r²SCAN gives KAuSn (P6_3/mmc) a V/N of 32 Å³/atom.